gaseous PdCp, name: (cyclopentadienyl)palladium
functional: ωB97M-V//ωB97X-D3(BJ)
remark: a structure keeps a stray imaginary mode
positive-ion energy change on relaxing from the neutral's geometry: -0.10 eV
change in anion energy upon optimization from the neutral structure (anion rearranges): -0.31 eV

gaseous Si(CF3)4, name: tetrakis(trifluoromethyl)silane
functional: ωB97M-V//ωB97X-D3(BJ)
remark: the ion is at best metastable
positive-ion energy change on relaxing from the neutral's geometry: -1.18 eV

gaseous CrO2I2, name: diiododioxochromium
functional: ωB97M-V//ωB97X-D3(BJ)
remark: spin-contaminated
change in cation energy upon geometry optimization from the neutral structure (cation rearranges): -0.46 eV

gaseous GaH2(NHtBu), name: (tert-butylamido)dihydridogallium
functional: ωB97M-V//ωB97X-D3(BJ)
positive-ion energy change on relaxing from the neutral's geometry: -0.47 eV